First-principles data

NbOBr2Cl in C2 | vdW-DF3-opt2 | net moment: 0.00 μB/atom